DFT results

* densified form of amorphous SiO2, reaction Si-O + H2O → Si-OH + H-O of one molecule with one Si-O bond, a single 1.64 Å bond, picked for its low product energy, between the attacked Si (bound to 4 O) and the leaving O (bound to 2 Si, bond angle 123°): PBE0-D3(BJ) on r2SCAN+rVV10 geometries (remark: barely checked against measurements; the glass is a bond-switching model; probably about 0.2 eV too low, to judge by coupled cluster on molecules) reaction barrier measured from the free molecule and the empty glass 0.96 eV, activation energy Ea from the lowest-energy pre-reaction state at the bond 0.94 eV